| Crystal | Space group | System | Theory | Remark | Result |
|---|---|---|---|---|---|
| Ti5Si3C | P63/mcm | - | AM05 | - | density of states within about 0.4 eV of the Fermi level 0.555 states/eV per atom |
| eta2-AlCu | C2/m | neutral Va_Cu (site 2 of 3), 30-atom supercell | DFT (PBEsol) | doubtful | density of states within about 0.4 eV of the Fermi level 0.210 states/eV per atom |
| monoclinic In2STe2 | Cm | Sn_In (next to 1 S and 3 Te), 1/12 substitution | DFT (PBE) | - | density of states within about 0.4 eV of the Fermi level 0.187 states/eV per atom |
| monoclinic AlNi | C2/m | - | vdW-DF-C09 | - | density of states within about 0.4 eV of the Fermi level 0.445 states/eV per atom |
| α-Ti | - | neutral Ti_i, 36-atom supercell | DFT (PBE) | - | density of states within about 0.4 eV of the Fermi level 1.238 states/eV per atom |
| rhombohedral Co3GeRuSi3 | R3 | Pd_Ru, 1/4 substitution | DFT (PBE) | doubtful | density of states within about 0.4 eV of the Fermi level 0.472 states/eV per atom; spin polarisation near the Fermi level -14.01 % |
| tetragonal NiPtSi2 | P4mm | - | DFT-LDA | - | density of states within about 0.4 eV of the Fermi level 0.251 states/eV per atom |
| tetragonal Co2HfSi2 | I4/mmm | - | r2SCAN meta-GGA | - | density of states within about 0.4 eV of the Fermi level 0.467 states/eV per atom |
| PdNiSi2 | P21/m | Pt substituting for Pd, 1 in 8 | DFT-LDA | - | density of states within about 0.4 eV of the Fermi level 0.323 states/eV per atom |
| tetragonal Ba2O6TaTi | P4/mmm | neutral H_i, 30-atom supercell | BLYP | - | density of states within about 0.4 eV of the Fermi level 0.176 states/eV per atom |
| NbW2ReS8 | Pmm2 | - | r2SCAN+D3(BJ) | - | density of states within about 0.4 eV of the Fermi level 0.322 states/eV per atom |
| AlCNb2 MAX phase | P6_3/mmc | neutral C_i, (0001) biaxial strain ε = -0.75% (indexed on the ordered crystal's axes), 32 atoms per cell | DFT (PBE) | - | density of states within about 0.4 eV of the Fermi level 0.377 states/eV per atom |
| hexagonal HfN2W | P-6m2 | O_N, 1/18 substitution | rev-vdW-DF2 | - | density of states within about 0.4 eV of the Fermi level 0.242 states/eV per atom |
| trigonal N6Ti5Zr | P-3m1 | B_N (site 3 of 3), 5.56% B doping | r2SCAN meta-GGA | - | density of states within about 0.4 eV of the Fermi level 0.376 states/eV per atom |
| NbMoS4 | Cm | Ta substituting for Nb, 16.7% Ta | GFN1-xTB (tight binding) | - | density of states within about 0.4 eV of the Fermi level 0.547 states/eV per atom |
| B27 SiTi | - | Mg_Ti, 6.25% Mg doping | DFT-LDA | - | density of states within about 0.4 eV of the Fermi level 0.435 states/eV per atom |
| tetragonal Al4CuRu | P4/mmm | - | optB88-vdW | - | density of states within about 0.4 eV of the Fermi level 0.371 states/eV per atom |
| trigonal Hf2N6Nb3W | P3m1 | Ta_W, 1/4 substitution | DFT (PBE) | - | density of states within about 0.4 eV of the Fermi level 0.302 states/eV per atom |
| hexagonal CaCu10Sr | P6/mmm | - | DFT (PBE) | - | density of states within about 0.4 eV of the Fermi level 0.395 states/eV per atom |
| Ag5InSnSb | Pmm2 | neutral Sb-on-In antisite, 32-atom cell | DFT (PBEsol) | - | density of states within about 0.4 eV of the Fermi level 0.341 states/eV per atom |
| orthorhombic GeSi7W4 | Amm2 | neutral Va_Si (site 4 of 5), 24-atom supercell | DFT (PBE) | - | density of states within about 0.4 eV of the Fermi level 0.343 states/eV per atom |
| Ti2InC | P63/mmc | - | WC | - | density of states within about 0.4 eV of the Fermi level 0.377 states/eV per atom |
| rhombohedral AsBeGeP | R3m | neutral Va_As, 28-atom supercell | DFT (PBEsol) | - | density of states within about 0.4 eV of the Fermi level 0.137 states/eV per atom |
| SrCu2Sb2 | Cmme | - | DFT (PBE) | - | density of states within about 0.4 eV of the Fermi level 0.283 states/eV per atom |